[GGA-PBEsol] FrMnBr3 [P63/mmc, no. 194] (remark: not the ground state): bulk modulus = 15 GPa
[MACE-MPA-0 (machine-learned potential)] HfZrMoIr [F-43m, no. 216], neutral Ir vacancy, 32-site supercell, all Δμ = 0 relative to the elemental phases: defect formation enthalpy ΔH_f = 4.07 eV
[PET-OMAD-S (machine-learned potential)] Sc2Pt11AuIn2 [I4/mmm]: cell volume per atom = 15.8 Å³ per atom
[r²SCAN] La5AgPb3 [P63/mcm, no. 193], Ca atom occupying a La lattice site (14-fold site), 1 in every 20 substituted: substitution energy = -0.03 eV